Simulation summary

We ran PBE on trigonal AuSbSeTe (space group P3m1, No. 156) and found that its E_form is 0.0 eV/atom.

When tetragonal SrZrO3 (space group I4/mcm, No. 140) is calculated with WC (remark: doubtful: it includes the strain energy of another functional's geometry), the E_form is -3.4 eV/atom. Experimentally, SrZrO3 (Pnma) has a formation enthalpy of -1767.3 kJ/mol (298 K).

We ran PBE on orthorhombic LiFeMnO4 (space group Imma, No. 74) and found that its E_form is -1.7 eV/atom.

When trigonal In2Ga4NSb5 (space group P3m1, No. 156) is calculated with PBEsol, the E_form is 0.1 eV/atom.

We ran vdW-DF-C09 on an isolated sheet of Zr3SnS8 and found that its E_form is -1.4 eV/atom.

We ran PBEsol on tetragonal Sr2RuNbO6 (space group P4/mmm, No. 123) and found that its E_form is -2.5 eV/atom.

We ran MACE-MPA-0 (machine-learned potential) on CSi5 (space group Imm2) (remark: doubtful: it relaxed to a cell whose proportions differ from the given one's by over 8%) and found that its E_form is 0.2 eV/atom.

We ran PET-OMat-S (machine-learned potential) on orthorhombic Fe2PtPdNi4 (space group Amm2, No. 38) and found that its E_form is -0.1 eV/atom.

We ran r²SCAN+D3(BJ) on orthorhombic AlB5N6 (space group Amm2, No. 38) (remark: doubtful: it includes the strain energy of another functional's geometry) and found that its E_form is -1.2 eV/atom.

When hexagonal Hf9WCr3P (space group P63/mmc, No. 194) is calculated with PBE, the E_form is -0.2 eV/atom.

We ran PET-OMat-S (machine-learned potential) on orthorhombic Ta2NbAl9 (space group Fmmm, No. 69) and found that its E_form is -0.4 eV/atom.

When orthorhombic In2GaP3 (space group C2221, No. 20) is calculated with rSCAN (remark: doubtful: it includes the strain energy of another functional's geometry), the E_form is -0.4 eV/atom.